DFT results

R-3m Ba3As2O8(0001) on R-3 CaSnF6(01-12) / r2SCAN+rVV10 / work of interfacial separation: 0.40 J/m^2 / shortest distance across the interface: 2.41 Å / interface dipole: -2.95 eV
Al0.125Ga0.875P0.6875Sb0.3125/Ge heterojunction on Ge(110) / HSE06 + spin-orbit coupling / valence band offset ΔEv (positive if lower in Ge): -0.490 eV / calculated bandgap of Al0.125Ga0.875P0.6875Sb0.3125: 1.489 eV / calculated bandgap of Ge: 0.716 eV
Ni3Si on Si (001), with interfacial P / r2SCAN / interfacial energy σ: 0.67 J/m^2
P63/mmc InGaO3(11-20) on Pm-3m SrZrO3(100) / r2SCAN+rVV10 / work of interfacial separation: 2.18 J/m^2 / shortest distance across the interface: 2.00 Å / interface dipole: 2.61 eV
P-4m2 AlInAs2(100) [zincblende (110)] on I-42m Cu2HgSiTe4(001) / r2SCAN+rVV10 / work of interfacial separation: 0.48 J/m^2 / shortest distance across the interface: 2.33 Å / interface dipole: 0.00 eV
NiSi on Si (111), with interfacial Pt / r2SCAN / interfacial energy σ: 0.65 J/m^2
TiIr on 6H-SiC (0001) / r2SCAN with HSE06 band edges (remark: this method failed its lab check) / electron Schottky barrier: 1.07 eV / hole Schottky barrier: 1.84 eV
SnS2 (0001) on a CeO2 (111) substrate / r2SCAN+rVV10 with HSE06 band edges / valence band offset ΔEv (positive if lower in CeO2): -0.50 eV / conduction band offset ΔEc (positive if lower in CeO2): -1.70 eV
a-BeMgO2/GaN insulator-semiconductor interface / r2SCAN (remark: a learned potential made the glass) / density of the dielectric: 2.684 g/cm3 / ε_inf (insulator): 2.739
HfSe2 (0001) on MgH2 (110) / r2SCAN+rVV10 / work of interfacial separation: 0.23 J/m^2 / shortest distance across the interface: 2.70 Å / interface dipole: -0.14 eV
P63/mmc Cr2AlC(0001) on P42/mnm SnO2(101) / r2SCAN+rVV10 (remark: this method failed a lab check: work of separation) / work of interfacial separation: 4.08 J/m^2
TiNi on BeTe (001) / r2SCAN / interfacial energy σ: 0.61 J/m^2
TaPd3 on Ge (111) / r2SCAN / interfacial energy σ: 0.38 J/m^2
Hg0.125Zn0.8125Cd0.0625S0.4375Te0.5625/Zn0.375Cd0.625S0.4375Se0.375Te0.1875 on InP(001) / HSE06 + spin-orbit coupling / conduction band offset ΔEc (positive if lower in Hg0.125Zn0.8125Cd0.0625S0.4375Te0.5625): -0.404 eV / valence band offset ΔEv (positive if lower in Zn0.375Cd0.625S0.4375Se0.375Te0.1875): 0.377 eV / calculated bandgap of Hg0.125Zn0.8125Cd0.0625S0.4375Te0.5625: 1.606 eV / calculated bandgap of Zn0.375Cd0.625S0.4375Se0.375Te0.1875: 1.579 eV
La2O3 (0001) (A-type sesquioxide structure) covered by Ta (110) / r2SCAN+rVV10 with HSE06 band edges / electron Schottky barrier: 1.09 eV
YZn (110) on GdNbO4 (010) / r2SCAN+rVV10 (remark: this method failed a lab check: work of separation) / work of interfacial separation: 1.48 J/m^2
Co2B (101) on TiSi2 (111) [Fddd] / r2SCAN+rVV10 / work of interfacial separation: 4.33 J/m^2 / shortest distance across the interface: 2.07 Å / contact potential difference Φ(Co2B) − Φ(TiSi2): 0.09 eV
Fm-3m ZrO2(110), distorted by relaxation, on P63/mmc Ti(0001) / r2SCAN+rVV10 (remark: an idealized interface; this method failed its lab check) / high-frequency (clamped-ion) inverse interface capacitance: -3.5 m²/F / frozen-ion interfacial contribution to the equivalent oxide thickness: -1.2 Å
Mg0.375Zn0.625O/ZnO heterojunction on In0.3125Al0.6875N(0001) / HSE06 + spin-orbit coupling (remark: this method failed a lab check: barrier for holes) / valence band offset ΔEv (positive if lower in ZnO): -0.325 eV
cubic GeTe (100) on a PdSe2 (001) substrate / r2SCAN+rVV10 with HSE06 band edges / valence band offset ΔEv (positive if lower in PdSe2): 0.28 eV
GaSb (110) on SnSe (100) [Pnma] / r2SCAN+rVV10 / work of interfacial separation: 0.30 J/m^2 / shortest distance across the interface: 2.48 Å / interface dipole: 0.84 eV
a-B0.6Y0.4O1.5/4H-SiC insulator-semiconductor interface / r2SCAN (remark: a learned potential made the glass) / density of the dielectric: 3.385 g/cm3 / ε_inf (insulator): 2.825
MgAl2S4/MoSe2 vdW heterojunction / r2SCAN+rVV10 / Eb: 14.25 meV Å⁻² / interface spacing: 3.679 Å / interface dipole: -0.077 eV
Pm-3m NiAl(110) on P63/mmc MoS2(0001) / r2SCAN+rVV10 (remark: this method failed a lab check: work of separation) / work of interfacial separation: 0.48 J/m^2